| Compound | Space group | System | Theory | Remark | Formation energy [eV] |
|---|---|---|---|---|---|
| monoclinic Al1 In4 P4 Sb1 | Cm, #8 | neutral aluminum self-interstitial, 30-atom cell, μi = μi(pure element) | LDA | doubtful: it includes the strain energy of another functional's geometry | 1.9 |
| RbKAuP | Ama2 | neutral H interstitial, 32-atom cell, from the pure elements | HSE06 | doubtful: it includes the strain energy of another functional's geometry | 1.1 |
| tetragonal In1 Ir2 Sc1 | P4/mmm, #123 | neutral vacant indium site, 32-atom cell, μi = μi(pure element) | PBEsol | - | 3.4 |
| stillwellite-type PbBPO5 | - | neutral oxygen self-interstitial, 24-atom cell, μi = μi(pure element) | r2SCAN+rVV10 | - | 1.5 |
| tetragonal Cu2 Ga1 Hf2 In1 Pd2 | P-4m2, #115 | neutral interstitial nitrogen, 32-atom cell, μi = μi(pure element) | r²SCAN | - | -0.2 |
| trigonal Mo1 Se1 Te3 Zr1 | P3m1, #156 | neutral vacant molybdenum site, 24-atom cell, μi = μi(pure element) | HSE06 | doubtful: it includes the strain energy of another functional's geometry | 3.6 |
| tetragonal ordered Sn0.5Ge0.0625Si0.4375 | P-4, #81 | neutral vacant tin site (site 1 of 4), 32-atom cell, μi = μi(pure element) | HSE06 | doubtful: it includes the strain energy of another functional's geometry | 3.7 |
| tetragonal Au2 Pt1 | I4/mmm, #139 | neutral vacant platinum site, Au-rich environment, 27 atoms per supercell | mBEEF | doubtful: it includes the strain energy of another functional's geometry | 0.6 |
| tetragonal ordered Hf0.5Zr0.5Zn | P4/mmm, #123 | neutral vacant hafnium site, 32-atom cell, μi = μi(pure element) | r2SCAN+SOC | - | 2.2 |
| trigonal Cd2 Mg3 Se6 Zn1 | P3m1, #156 | neutral vacant cadmium site (site 1 of 2), 48-atom cell, μi = μi(pure element) | PBEsol | doubtful | 3.3 |
| monoclinic Pb1 S2 Sn1 | C2/m, #12 | neutral vacant sulfur site (site 4 of 4), 48-atom cell, μi = μi(pure element) | SevenNet-0 (machine-learned potential) | - | 0.8 |
| tetragonal Co2 Fe1 S4 | I41/amd, #141 | neutral vacant cobalt site, 28-atom cell, μi = μi(pure element) | r2SCAN+rVV10 | - | 1.8 |
| hexagonal Se2 V1 | P63/mmc, #194 | neutral vacant vanadium site (site 1 of 2), V-rich environment, 36 atoms per supercell | r2SCAN+D3(BJ)-ATM | doubtful: it includes the strain energy of another functional's geometry | 4.5 |
| monoclinic Cd3 Mg2 O8 Zn3 | Pm, #6 | neutral antisite zinc on the magnesium sublattice (site 1 of 2), 32-atom cell, μi = μi(pure element) | HSE06 | - | 2.3 |
| cubic Pd3 Se4 Y1 | Pm-3n, #223 | neutral vacant selenium site, 32-atom cell, μi = μi(pure element) | GAM | - | 1.4 |
| trigonal Ba3 Li1 Nb2 O9 | P-3m1, #164 | neutral antisite lithium on the barium sublattice (site 1 of 2), 45-atom cell, μi = μi(pure element) | BEEF-vdW | doubtful: it includes the strain energy of another functional's geometry | 4.8 |